Simulation summary

HSE06 run on Ba2Rh3O9 (I23) finished: magnitude of the largest Rh magnetic moment within atomic spheres = 0.72 Bohr magnetons, magnitude of the largest O magnetic moment within atomic spheres = 0.34 Bohr magnetons